Calculated properties

formula; space group; theory; average distance from the Tl site to its 14 nearest neighbors [angstrom]
TlHSe; No. 6; rev-vdW-DF2; 3.474